Formula & System & Theory & Transition-state interatomic distance of the O–In bond made in the reaction [angstrom] & Transition-state interatomic distance of the H–P bond made in the reaction [angstrom] & Transition-state interatomic distance of the O–H bond broken in the reaction [angstrom] & Lower bound on the size of the imaginary frequency along the reaction coordinate at the TS [cm^-1] \\
\hline
clean InP(111)A-2×2 & reaction H2O(g) → OH* + H* (dissociative adsorption; OH goes to the In atom and H to the P atom) at two bonded surface atoms (bare In and bare P), 1.80 nm² cell & r2SCAN+rVV10 & 2.14 & 1.54 & 1.56 & 800 \\